First-principles data

1. CaMgAuAl (C2/m), (001) surface, 7.6 Å film: r²SCAN surface formation energy 0.96 J m-2
2. V3Cr (Immm), (010) surface, 4.1 Å film: vdW-DF-cx (remark: doubtful: it includes the strain energy of another functional's geometry) surface formation energy 3.18 J m-2
3. SrSnS2 (P21/m), (010) surface, 8.3 Å film: HSE12s (remark: doubtful: it includes the strain energy of another functional's geometry) surface formation energy 0.34 J m-2
4. anatase TiO2 (I41/amd), (101) surface, 3.5 Å film: Buckingham (force field) surface formation energy 1.39 J m-2 [measured: TiO2 (anatase, I41/amd): mean surface energy = 0.74 J/m² (anhydrous surface)]
5. Bi2Se2Te (Immm), (010) surface, 8.7 Å film: r2SCAN+rVV10 surface formation energy 0.35 J m-2
6. Pb2SeTe (Pmn21), (110) surface, 12.6 Å film: HSEsol (remark: doubtful: it includes the strain energy of another functional's geometry) surface formation energy 0.36 J m-2
7. CoNi₂Te₂ (Ibam), (010)-oriented surface, 10.4 Å film: PBEsol surface formation energy 0.46 J m-2
8. FrLiPo (P4/nmm), (100)-oriented surface, 15.4 Å film: optB86b-vdW (remark: doubtful: it includes the strain energy of another functional's geometry) surface formation energy 0.34 J m-2
9. RuSnTiV (F4̄3m), (110)-oriented surface, 11.1 Å film: PBEsol surface formation energy 2.02 J m-2
10. Mo₃W₅ (P4/mmm), (110)-oriented surface, 8.9 Å film: WC (remark: doubtful: it includes the strain energy of another functional's geometry) surface formation energy 3.54 J m-2
11. C₄Ti₂VW (R3m), (112̄0)-oriented surface, 4.5 Å film: r²SCAN surface formation energy 3.46 J m-2
12. In2GaAsSb2 (I-4m2), (100) surface, 4.4 Å film: mBEEF (remark: doubtful: it includes the strain energy of another functional's geometry) surface formation energy 0.39 J m-2